Computed values

Lu2TlCl7 (R3) was studied in HSE, where its atomic volume equals 29 Å3/atom.
BiOF (Cmcm) was studied in HSE, where its calculated smallest direct band-gap energy E_g,dir equals 4.79 eV. As measured, BiOF (P4/nmm) has a band gap of 3.64 eV.
Ga3Ni2Co2Mg (P4/mmm) was studied in r²SCAN, where its atomic volume equals 12 Å3/atom.
Within r²SCAN, Ni8Mn3Sb5 (Pm-3m) is found to have a density ρ of 8.87 g/cm3, an energy above the convex hull of competing phases of 243 meV/atom, an E_coh of 3.77 eV atom⁻¹ and a DOS(E_F) of 0.36 per eV per atom.
Mn2Ir3C7N7 (Cm) was studied in r²SCAN, where its heat of formation equals 0.2 eV atom⁻¹.
Within r2SCAN+U, FeSrGe2O6 (C2/c) is found to have a magnetic moment of 0.0 Bohr magnetons per atom.
PbBaF6 (R-3m) was studied in GGA-PBE, where its magnetic moment equals 0.0 Bohr magnetons per atom.
Mg7Li6Ge2As4 (P3m1) was studied in r²SCAN, where its heat of formation equals -0.7 eV atom⁻¹.